## hexagonal AgZn2 (P63/mmc, #194), (10-10) surface plane, 13.1 Å thick film
DFT-PBEsol results
surface energy: 1.07 J m-2

## Mo, (111) surface plane, 6.3 Å thick film
DFT-PBEsol results
surface energy: 3.47 J m-2
lab value: Mo (Im-3m): mean surface energy = 1.96 J/m² (solid at melting point)

## Co2NiSi6 (I4/mmm), (100) surface, 7.5 Å film
DFT-r2SCAN results
remark: doubtful: it includes the strain energy of another functional's geometry
surface energy: 1.83 J m-2

## RuIrGaAl (P4mm), (110) surface, 6.3 Å film
DFT-PBEsol results
surface energy: 2.23 J m-2

## SrCu2Ga (R-3m), (11-20) surface, 8.4 Å film
DFT-r2SCAN results
remark: doubtful: it includes the strain energy of another functional's geometry
surface energy: 1.05 J m-2

## rhombohedral Ba4HgCdSn2 (R-3m, #166), (10-10) surface plane, 5.2 Å thick film
PET-MAD-S 1.6 (machine-learned potential) results
surface energy: 0.51 J m-2

## delta-TiH2 (Fm-3m, #225), (110) surface plane, 7.8 Å thick film
PET-MAD-S 1.6 (machine-learned potential) results
surface energy: 1.57 J m-2

## rock-salt CdS (Fm-3m), (001) surface, 13.5 Å film
PET-OMat-S (machine-learned potential) results
surface energy: 0.28 J m-2

## orthorhombic NiGe (Pnma, #62), (001) surface plane, 11.5 Å thick film
DFT-r2SCAN results
surface energy: 1.59 J m-2

## orthorhombic TiGeSi (F222, #22), (110) surface plane, 4.2 Å thick film
DFT-PBEsol results
surface energy: 1.94 J m-2

## orthorhombic CdZn4SSe4 (Imm2, #44), (100) surface plane, 8.2 Å thick film
Stillinger-Weber (force field) results
surface energy: 0.94 J m-2

## orthorhombic VCo2NiSi2 (Pmn21, #31), (100) surface plane, 3.6 Å thick film
rVV10 results
remark: doubtful: it includes the strain energy of another functional's geometry
surface energy: 2.30 J m-2

## L10 FeNi (P4/mmm), (110) surface, 3.5 Å film
DFT-PBE results
surface energy: 2.31 J m-2

## CoNiCu (P3m1), (11-20) surface, 6.2 Å film
RPBE results
remark: doubtful: it includes the strain energy of another functional's geometry
surface energy: 2.12 J m-2

## tetragonal TlSe (I4/mcm, #140), (101) surface plane, 5.2 Å thick film
PET-OMAD-S (machine-learned potential) results
remark: doubtful: the cells may differ in a second way, such as a distortion that only some of them made, so their differences needn't come from the stated change
surface energy: 0.25 J m-2

## rhombohedral Mg2SSe (R-3m, #166), (11-20) surface plane, 3.8 Å thick film
MACE-MPA-0 (machine-learned potential) results
surface energy: 0.49 J m-2

## GaPO4 (I-4), (100) surface, 9.9 Å film
SCAN results
remark: doubtful: it includes the strain energy of another functional's geometry
surface energy: 1.03 J m-2

## Pt2Mo-type VNi2 (Immm), (001) surface, 7.5 Å film
MEAM (force field) results
surface energy: 2.44 J m-2

## monoclinic AuIn2Sb2 (P2/c, #13), (001) surface plane, 11.4 Å thick film
PET-OMAD-S (machine-learned potential) results
surface energy: 0.47 J m-2

## TaW2 (Fmmm), (010) surface, 4.6 Å film
EAM (force field) results
surface energy: 2.34 J m-2

## cubic HgTe (F-43m, #216), (110) surface plane, 11.8 Å thick film
DFT-PBE results
surface energy: 0.12 J m-2

## orthorhombic InGaSb2 (Pmn21, #31), (100) surface plane, 6.6 Å thick film
DFT (LDA) results
surface energy: 0.52 J m-2

## alpha-cristobalite SiO2, (001) surface plane, 7.1 Å thick film
DFT-r2SCAN results
remark: doubtful: it includes the strain energy of another functional's geometry
surface energy: 2.14 J m-2
lab value: SiO2 (amorphous): mean surface energy = 0.27 J/m² (surface enthalpy)

## hexagonal Y2O3 (P-3m1, #164), (0001) surface plane, 11.8 Å thick film
DFT-PBEsol results
surface energy: 0.86 J m-2
lab value: Y2O3 (cubic, Ia-3): mean surface energy = 1.66 J/m² (surface enthalpy)